DFT results

Formula & System & Theory & Remark & Result \\
\hline
the reaction O2* → 2 O* on Ir(111) precovered with 1.9 acac per nm² & 1.61 nm² cell, acac: acetylacetonate & RPBE//rev-vdW-DF2 & the barrier may be too high, as the path starts above the reactants' lowest state; the clean surface's cell may differ in width; the top lies below the separated reactants or products & change in apparent activation energy relative to the clean surface, both measured from the gas phase -0.18 eV \\
hydroxylated monoclinic HfO$_{2}$($\bar{1}$11) surface (2.3 terminal OH/nm², 2.3 bridging OH/nm²) & surface O atom (bonded to H and Hf, and to Si of the adsorbate; 0.3 Å above the adsorbate-free surface's top heavy atom) beside intact adsorbed SiCl4, 0.76 nm⁻² coverage & r2SCAN ΔSCF on r2SCAN+rVV10 geometries & its lab check passed, but had no case like this; at best metastable, as a reacted form is lower & O 1s core-level binding energy (CLBE, from the surface's pre-adsorption vacuum level, aligned to one measured peak) 538.26 eV; ΔBE(O 1s) vs. the substrate peak 3.06 eV; initial-state contribution to the O 1s core-level shift relative to the substrate peak 1.85 eV; final-state component of the O 1s CLS (referenced to the substrate line) 1.21 eV \\